Formula, Symmetry, System, Theory, Remark, Result
Ca3Ir4Si4, I-43m, -, r2SCAN meta-GGA, -, vibrational free energy (50 K) 39 meV/atom; vibrational free energy (100 K) 36 meV/atom; vibrational free energy (200 K) 19 meV/atom; vibrational free energy (298 K) -7 meV/atom; vibrational free energy (600 K) -130 meV/atom; vibrational free energy (1000 K) -351 meV/atom
Cu6GeMoS8, P63mc, at 300 K, r2SCAN meta-GGA, -, lattice thermal conductivity (a) 6.5 W/(m K); lattice thermal conductivity (b) 6.5 W/(m K); lattice thermal conductivity (c) 5.6 W/(m K)
In2SeS2, I41md, -, r2SCAN and r2SCAN+rVV10, -, largest Pockels coefficient 2.44 pm/V; largest n3r 24.3 pm/V; largest n3r over the permittivity along the field 3.70 pm/V
Zn2BeO3, Imm2, -, r2SCAN meta-GGA, -, static dielectric constant 8.9
In2AlP3, I-4m2, -, r2SCAN meta-GGA, -, largest longitudinal e 0.02 C/m²; largest longitudinal d 0.2 pC/N; largest shear d 0.6 pC/N; size of hydrostatic d 0.0 pC/N; largest longitudinal g 1.9 mV m/N; largest thickness coupling k2 0.0 %
Lu4Hf3O12, P-1, -, r2SCAN meta-GGA, -, electronic permittivity 4.15; ionic permittivity 13.7; refractive index 2.04; birefringence 0.046; reflectance below the gap 0.117; electronic polarisability 29.4 Å³ per formula unit
HfSiO4, I41/amd, -, r2SCAN meta-GGA, -, specific heat at 300 K 0.370 J/(g K)
KSe3, C2, -, r2SCAN+SOC, "The undoped crystal's own electrons and holes change the coefficient by 10 μV/K or more up to 10¹⁸ per cm³ at 600 K and up to 10¹⁹ at 900 K, and the second set's often at heavier doping and lower temperature too. Those values, of which some even have their sign reversed, hang on the gap, and on giving electrons and holes the same relaxation time. r2SCAN usually makes a gap too narrow. HSE06 gives these bands a gap of 1.12 eV", "undoped conductivity over relaxation time (best conducting, 300 K) 1e-05 ×10¹⁸ per Ω m s; undoped conductivity over relaxation time (best conducting, 600 K) 0.017 ×10¹⁸ per Ω m s; undoped conductivity over relaxation time (best conducting, 900 K) 0.25 ×10¹⁸ per Ω m s; undoped conductivity over relaxation time (second, 300 K) 5.2e-06 ×10¹⁸ per Ω m s; undoped conductivity over relaxation time (second, 600 K) 0.0075 ×10¹⁸ per Ω m s; undoped conductivity over relaxation time (second, 900 K) 0.11 ×10¹⁸ per Ω m s"